DFT results

Q: What does DFT-HSE06 give for La2Cu2As3O (space group P21/m, no. 11)?
A: The calculated band-gap energy is 0.00 eV.

Task: estimate the r2SCAN+rVV10 shifted to the HSE06 gap result for C18H18O4S2 (space group C2, no. 5).
Answer: refractive index (589 nm, 15° from c) 1.75, refractive index n_b at 589 nm 1.83 and refractive index at 589 nm for light polarized at 16° to a 2.09

Q: What does DFT-r2SCAN give for Ti6Zn5Ga (space group Cmmm, no. 65)?
A: The Bader partial charge averaged over Ti sites is 1.06 e, the Bader partial charge averaged over Zn sites is -1.01 e and the Bader partial charge averaged over Ga sites is -1.30 e.

Q: What does DFT-r2SCAN give for VRu5Ga4 (space group P4/mmm, no. 123)?
A: The Bader partial charge averaged over V sites is 1.22 e, the Bader partial charge averaged over Ru sites is -0.67 e and the Bader partial charge averaged over Ga sites is 0.54 e.

Task: estimate the DFT-r2SCAN result for Zr2IrCu (space group Fm-3m).
Answer: plasma frequency 4.61 eV, root-mean-square Fermi velocity 4.33 ×10⁵ m/s and ρ_0 × λ 10.8 ×10⁻¹⁶ Ω m²

Task: estimate the r2SCAN+U+rVV10 result for Rb2VCl6 (space group Immm, no. 71).
Answer: ΔH_f -1.79 eV per atom

Task: estimate the r2SCAN+rVV10 shifted to the HSE06 gap result for C13H8AgF3N4O3S2 (space group P-1, no. 2).
Answer: long-wavelength refractive index 1.84, electronic dielectric constant 3.39, real part of the complex refractive index at 589 nm 1.91, Δn(λ → ∞) 0.484, birefringence Δn at 589 nm 0.583 and Abbe number V_d 13

Q: What does r2SCAN+rVV10 give for C26H28Cl2CuN4O8 (space group P-1)?
A: The depth of the other spin channel's band edge below the valence band maximum is 0.65 eV and the width of the fully spin-polarized energy window above the CBM is 1.53 eV.

Q: What does DFT-r2SCAN give for BaYPt2Ga2 (space group P-3m1, no. 164)?
A: The density of states at the Fermi energy is 0.56 per eV per atom.

Q: What does DFT-r2SCAN give for Mg3SeS2 (space group Immm, no. 71)?
A: The stiffness coefficient c11 is 148 GPa, the stiffness coefficient c12 is 41.4 GPa, the stiffness coefficient c13 is 34.7 GPa, the stiffness coefficient c22 is 140 GPa, the stiffness coefficient c23 is 41.6 GPa and the stiffness coefficient c33 is 147 GPa.

Q: What does DFT-r2SCAN give for K3SmNb2O8 (space group P-3m1)?
A: The electron effective mass for density of states calculations is 1.8 m_e, the effective density of states in the conduction band at room temperature is 6e+19 cm^-3, the spacing of the two lowest CBs is 0.00 eV, the effective hole mass is 5.0 m_e, the valence-band density-of-states effective mass is 11 m_e and the VB effective density of states at room temperature is 8.7e+20 cm^-3.

Task: estimate the DFT-r2SCAN result for Pt2InGa (space group P21/m, no. 11).
Answer: atomic volume 18.3 Å3/atom

Task: estimate the r2SCAN+rVV10 result for (NH4)2H2P2O6 (space group Pccn, no. 56).
Answer: number of electrons in occupied 2p states per O atom 5.0 and normalized first moment of the occupied O 2p projected density of states about the VBM -2.98 eV

Task: estimate the DFT-r2SCAN result for HoPtIn (space group P-62m, no. 189).
Answer: free-carrier plasma energy without interband screening 3.98 eV, lowest bare plasma energy over all polarisations 3.19 eV, lowest bulk plasmon energy 14.25 eV, solar absorptance of an opaque sample 46 %, T_lum (film thickness 10 nm) 25 % and hyperbolic bandwidth 0.00 eV

Q: What does r2SCAN+rVV10 give for Rb2SnI3Br (space group Immm, no. 71)?
A: The electron effective mass for density of states calculations is 0.91 m_e, the effective density of states in the conduction band at room temperature is 2.2e+19 cm^-3, the spacing of the two lowest CBs is 0.17 eV, the effective hole mass is 0.13 m_e, the valence-band density-of-states effective mass is 0.53 m_e and the VB effective density of states at room temperature is 9.6e+18 cm^-3.

Task: estimate the DFT-r2SCAN result for SrYAu2Ga4 (space group Amm2, no. 38).
Answer: distance between nearest gallium atoms 2.57 Å, d_NN(Au–Ga) 2.74 Å, d_NN(Sr–Au) 3.06 Å and d_NN(Y–Ga) 3.06 Å